## orthorhombic Pt-Cu-Ag compound Pt2Cu3Ag3 (Fmmm)
LDA results
remark: doubtful: it includes the strain energy of another functional's geometry
ΔH_mix relative to PtCu3 (Pm-3m) and PtAg3 (Pm-3m): 72.75 meV per atom